DFT results

We ran r²SCAN+rVV10 on the reaction SiH4(g) → SiH3* + H* (dissociative adsorption) at the two atoms of one dimer (bare Si and bare Si) on clean dimer-reconstructed Si(001)-2×1, four dimers per supercell (lateral cell area of 1.18 nm²) and found that its ZPE correction to the activation barrier, relative to the adsorbed state is -0.02 eV, its zero-point vibrational contribution to the energy of the activated complex, relative to the separated reactants is 0.02 eV, its zero-point vibrational energy (ZPVE) correction to the adsorption energy of the reactant before it reacts is 0.04 eV and its zero-point energy correction to the reaction energy from the separated reactants to the product is 0.06 eV.